Calculated properties

Compound	Space group	System	Theory	Remark	Result
α-quartz silicon dioxide	P3_221	N_i center, net spin 1 μB at charge -2 and 0 μB at charge -3, in a metastable form at charge -3	DFT-HSE06	one charge is never the lowest (negative U); an unsure charge correction; such energies were too low in their lab check	vertical photoionization energy for electron emission from charge state -3 3.24 eV; vertical PL energy, valence band hole captured by the defect at q = -3 4.58 eV
amorphous HfO2 with 6.7×10¹⁴ OH/cm²	-	reaction [C4H9S]* + Hf(NEtMe)4 → NEtMe* + [C4H9S]Hf(NEtMe)3 (Hf(NEtMe)4 = tetrakis(ethylmethylamido)hafnium) at a full inhibitor layer of butanethiol (bound by BuSH + OH* → C4H9S* + H2O; 3.3 per nm²), 1.19 nm² cell, gas at 10 Pa	transition-state theory on r2SCAN+rVV10	not checked against measurements; from a constrained structure, not a true saddle; one patch of a glass that a learned potential made; with estimated vibrations	common logarithm of the net per-site reaction rate in s⁻¹ at 150 °C, competition from other reactions ignored -10.2; common logarithm of the net per-site reaction rate in s⁻¹ at 250 °C, competition from other reactions ignored -9.6; common logarithm of the net per-site reaction rate in s⁻¹ at 350 °C, competition from other reactions ignored -9.2
the reaction Co(EtCp)2* → Co(EtCp)* + (EtCp)* on Al/Co-terminated CoAl(110)	-	-	rev-vdW-DF2	this method missed its lab check; DFT didn't follow the whole path	activation barrier relative to the adsorbed reactant 1.16 eV; Ea,app (from the gas-phase reactant) -0.57 eV
atomic F adsorbed on fluorinated α-Al2O3(0001), with 5.1 terminal F and 5.1 bridging F per nm²	-	coverage 0.73 per nm²	HSE06-D3//r2SCAN+rVV10	not checked against measurements; a bond of the surface opens	adsorption energy E_ads (negative = exothermic) -0.89 eV; ΔE_ads relative to ½ F2(g) -0.12 eV
wurtzite BeO	P63mc	interstitial H, charge -1, C3v symmetry, local vibrational mode: the 2nd highest of 2	PBEsol at r2SCAN's lattice	-	harmonic frequency 1625 cm⁻¹
amorphous In-Ga-Zn oxide (In:Ga:Zn = 5:1:3)	-	Zn atom (bonded to 4 O; 3.98 Å from the defect) at an O vacancy holding two H (charge +2; as one H on metal and a hydroxyl; the missing O was bonded to 3 In and 1 Zn; nearest metals In at 2.0 Å, In at 2.5 Å, In at 2.6 Å, Zn at 2.6 Å and In at 3.6 Å)	DFT-r2SCAN	such values missed their lab check; a learned potential made the glass	electric quadrupole interaction constant C_Q(⁶⁷Zn) 18.5 MHz; electric field gradient asymmetry parameter 0.11
otherwise H-terminated Si(001)-(2×1) with rebonded SB steps	-	reaction PH3(g) → PH2* + H* (dissociative adsorption; PH2 goes to the Si atom and H to the Ge atom) at two neighbouring rebonded atoms at a step's foot (bare Si and bare Ge), 4.73 nm² cell	transition-state theory on rev-vdW-DF2//r2SCAN+rVV10	r2SCAN+rVV10 missed its lab check on barriers	log10 of the rate coefficient in s⁻¹ for crossing the barrier out of the adsorbed state at 400 °C 11.3; log10 of the rate coefficient in s⁻¹ for crossing the barrier out of the adsorbed state at 600 °C 11.5; log10 of the rate coefficient in s⁻¹ for crossing the barrier out of the adsorbed state at 800 °C 11.7; log10 of the rate coefficient in s⁻¹ for crossing the barrier out of the adsorbed state at 1000 °C 11.8
C on O's site in a stack of orthorhombic Hf0.5Zr0.5O2 between W(001) electrodes with 6.0 more O per nm²	-	in the electrode's outer plane at interface 1, at a site bonded to 1 W + 2 Zr, 7.5×10¹³ per cm²	LAK	one site in one model; the defect moves or rebonds away from this site; not checked against measurements	energy of formation with respect to graphite and isolated O2 molecules, with the Fermi level set by the electrode 4.70 eV
CH4 adsorbed on Mo(321) with an C precoverage of 5.4 nm⁻²	-	1.11 nm² cell	r2SCAN+rVV10//rev-vdW-DF2	the same calculation in rev-vdW-DF2 missed its lab check on clean surfaces; the surface itself rearranges; the layer rearranges into a lower form than its reference; the layer has a lower arrangement that the search missed; it binds differently on the clean surface	ΔE_ads relative to the clean surface (positive = weaker adsorption) -0.21 eV
the gas-phase reaction ScCp3 + HF → ScCp2F + CpH	-	-	transition-state theory on r2SCAN-D4//PBE0-D3(BJ)	not checked against measurements; the reactants first form a complex; the barrier from the reactants' complex may be much higher; at the collision or kT/h limit	log10 k_eff (s⁻¹) per molecule at 100 Pa co-reactant pressure and 400 °C 6.9
Ru(0001) with one hcp-bound O atom per four top-layer Ru atoms (2×2 periodicity)	-	N atom (bonded to 3 Si) of intact adsorbed trisilylamine, coverage 0.99 per nm²	RPBE ΔSCF on r2SCAN+rVV10 geometries	not checked against measurements; at best metastable, as a reacted form is lower	ΔEB(N 1s) relative to N bound to 3 Si in SiH3(NSi2H6)(g), with the adsorbate-free work function φ added to the Fermi-referenced EB -0.86 eV
the gas-phase reaction Y(OSiMe3)3 → Y(OSiMe3)2 + OSiMe3	-	-	CCSD(T)//PBE0-D3(BJ)	not checked against measurements	bond dissociation enthalpy at 298 K 545.5 kJ/mol
low-density a-InGaZnO4 (ρ = 4.75 g/cm³)	-	Ga atom (neighbours O at 1.85, 1.87 and 1.89 Å; H at 1.63 Å; nearest metal Ga at 2.81 Å; 1.63 Å from the defect) at an O vacancy holding one H (charge +1; as H on metal; the missing O was bonded to 1 Ga and 2 Zn; nearest metals Ga at 1.8 Å, Zn at 2.1 Å, Zn at 2.8 Å, In at 3.1 Å and Ga at 3.7 Å)	DFT-r2SCAN	not checked against measurements; a learned potential made the glass; without the cell's charged background, about 0.2 eV higher per unit of positive charge; with the core hole its sign may differ	Ga 1s XPS binding energy shift (initial-state approximation) referenced to the mean of all Ga sites in the defect-free film 1.10 eV; Ga 1s BE shift (initial state only, same atom, defective minus pristine) 0.71 eV
solution-phase reaction H2O2 + SiH(SiH3)3 → H2O + SiH(SiH3)2(OSiH3) (solvent: water)	-	undissociated molecules at 1 mol/L in pure water, no explicit solvent	ωB97M-V/SMD//B3LYP-D4	checked against only a few measurements	Gibbs free energy of reaction at 25 °C -477.9 kJ/mol; electronic reaction energy -492.1 kJ/mol
AlN:Mg,Si (12.5 and 12.5 cat%, respectively), layered hexagonal structure with the layers fixed flat	-	stress-free, one quasi-random Al36Mg6Si6N48 cell	r2SCAN+rVV10	not checked against measurements	lattice constant a 3.301 Å; c-axis lattice parameter 4.137 Å
(111)-oriented silicon in which every top surface atom carries one H atom	-	etch step (*Si)GeH2F → *SiF + GeH2(g) (GeH2 leaving), 1.15 nm² cell	r2SCAN+rVV10	-	zero-point correction to the reaction energy (to the separated products) -0.14 eV
oxygen vacancy in amorphous indium–gallium–zinc oxide (In:Ga:Zn atomic ratio 1:1:2)	-	162-atom sample no. 5	HSE06 (relaxed in HSE06)	a learned potential made the glass; not checked against measurements	percolation threshold energy for long-range hopping above the most stable site, charge state +2 1.27 eV
WF6 adsorbed on bare bixbyite-structured In2O3(111)	-	coverage 0.56 per nm², intact	RPBE-D3//r2SCAN+rVV10	not checked against measurements; at best metastable, as a reacted form is lower in r2SCAN+rVV10	adsorption energy E_ads (negative = exothermic) -0.97 eV
amorphous MoO3 with an OH density of 4.1 nm⁻², as a model of native Mo oxide	-	reaction O-H* + RuO4 → O* and (RuO4·H)*, 1.46 nm² cell, gas at 10 Pa	transition-state theory on ωB97M-V//r2SCAN+rVV10	r2SCAN+rVV10 missed its lab check on sticking probabilities; a lower path may exist; one patch of a glass that a learned potential made; with estimated vibrations	base-10 logarithm of the unimolecular rate constant from the adsorbed state in s⁻¹ at 250 °C 0.7
fluorinated β-Ga2O3(010), with 11.6 F per nm²	-	ligand transfer F* + GaCl3 → Cl* + GaFCl2, which hands Cl to a top Ga atom (originally bonded to 3 F and 2 O), 1.37 nm² cell	transition-state theory on RPBE//r2SCAN+rVV10	r2SCAN+rVV10 missed its lab check on barriers; a higher saddle may lie on the way; a lower path may exist; the products lie above the transition state; the surface is metastable, as it has a lower form	log10 of the unimolecular rate constant in s⁻¹ at 150 °C, adsorbed state to transition state 3.4; log10 of the unimolecular rate constant in s⁻¹ at 250 °C, adsorbed state to transition state 5.3; log10 of the unimolecular rate constant in s⁻¹ at 350 °C, adsorbed state to transition state 6.5
gas-phase ligand exchange Al(CH3CH(CH3)O)(CH3)2 + SiH3N(CH3)2 → Al(CH3CH(CH3)O)(N(CH3)2)(CH3) + SiH3CH3	-	-	CCSD(T)//ωB97X-D3(BJ)	not checked against measurements	ΔH_rxn at 298 K -41.0 kJ/mol
gas-phase protolysis Pt(CH3)3Cp + HCOOH → Pt(HCOO)(CH3)2Cp + CH4	-	-	ωB97X-D3(BJ)	-	r_Pt–O (new bond in product 1) 2.05 Å; Mayer bond order between the newly bonded Pt and O atoms in the first product 0.62; net atomic charge of Pt in the first product by Hirshfeld partitioning 0.55 e; H-C distance (new bond, second product) 1.10 Å; Mayer bond order between the newly bonded H and C atoms in the second product 1.00
layered hexagonal phase of AlN with an indium cation fraction of 8.33%, constrained to stay flat	-	clamped to the wurtzite phase's (0001) plane at +2% biaxial strain, one quasi-random Al44In4N48 cell	DFT-r2SCAN	not checked against measurements	lattice constant a 3.205 Å; c-axis lattice parameter 4.423 Å
I2 on Si-terminated CoSi2(111)	-	-	rev-vdW-DF2	some starts fell apart, so it may be short-lived	ΔZPE of adsorption 0.01 eV; total net Bader charge summed over the adsorbate atoms -0.36 e; work function change upon adsorption at one adsorbate per 1.12 nm² 0.77 eV; ω_max of the adsorbate (harmonic) 120 cm⁻¹
removal of O2CH from gaseous Mn(O2CH)2 to leave Mn(O2CH)	-	-	r2SCAN-D4//ωB97X-D3(BJ)	not checked against measurements	ΔE_diss(0 K) 4.55 eV
amorphous In-Ga-Zn-O (In:Ga:Zn = 2:1:1)	-	O atom (bonded to 2 In and 1 Ga; to 2 In, 1 Ga and 1 Zn without the defect; 1.73 Å from the defect) at interstitial H (charge +1; as a hydroxyl; nearest metals Zn at 2.5 Å, Ga at 2.5 Å, In at 2.6 Å, Ga at 2.7 Å and In at 2.8 Å)	HSE06 on r2SCAN geometries	such values missed their lab check; a learned potential made the glass; the sign means little, as η is near 1	¹⁷O QCC (C_Q) 3.18 MHz
RP-structured Ba2ZrO4	-	(001) film at +2% biaxial strain, space group P42/ncm, the ideal Ruddlesden-Popper cell's axes a ≤ b, single domain at 0 K and fixed strain	DFT (LDA)	not checked against measurements	cross-plane relative permittivity εr from the D–E chord between ±1 MV/cm 17.7; P_ind normal to the film (E = 1 MV/cm) 1.48 μC/cm2; electrostatic energy density stored at 1 MV/cm along the film normal 0.74 J/cm³
NiSi	Pnma	dissolved Co, rich limits set by the pure elements or spontaneous vacancies, ignoring other compounds	PBEsol on r2SCAN geometries	the same calculation in r2SCAN missed its lab check	equilibrium Ea for Ni-vacancy-assisted diffusion from the ground-state site, Ni-rich 4.63 eV; Q (V_Ni mechanism, equilibrium, Si-rich, from the most stable site) 3.45 eV
wurtzite ZnO	P63mc	Si on Zn's site next to a vacancy of Zn, charge 0	DFT-r2SCAN	such values missed their lab check, which had only other elements	initial-state Zn 2p BE shift vs. pristine bulk (one atom at 2.7 Å from the defect center, lower-valued of 2 distinct environments there) 0.11 eV; Zn 2p BE shift vs. defect-free bulk in the initial-state approximation (single atom 2.7 Å from the defect centre, higher-valued of 2 environments at this distance) 0.19 eV; initial-state Zn 2p core-level binding energy shift relative to the pristine crystal for an atom 2.8 Å from the defect center 0.13 eV; mean initial-state Zn 2p binding energy shift of 2 atoms at 3.6 Å from the defect centre, relative to the pristine crystal -0.34 eV; mean initial-state Zn 2p binding energy shift of 2 atoms at 4.2 Å from the defect centre, relative to the pristine crystal -0.39 eV; initial-state Zn 2p BE shift vs. pristine bulk (one atom at 4.3 Å from the defect center, lower-valued of 2 distinct environments there) -0.39 eV
the gas-phase reaction POCl3 → PCl3 + O	-	-	r2SCAN-D4//PBE0-D3(BJ)	not checked against measurements	bond dissociation enthalpy at 298 K 521.8 kJ/mol
an O vacancy in amorphous In-Ga-Zn oxide (In:Ga:Zn = 3:1:2)	-	Fermi level at the conduction band minimum, against ½O2	DFT-HSE06	a learned potential made the glass; not checked against measurements	spread (σ) between samples of the lowest formation energy plus long-range migration barrier, charge +2 0.24 eV
dissociative electron capture by gaseous RhH2F to give RhH2 + F⁻	-	-	PBE0-D3(BJ)//ωB97X-D3(BJ)	not checked against measurements; a species has a lower, rearranged form	thermochemical threshold at 0 K 0.30 eV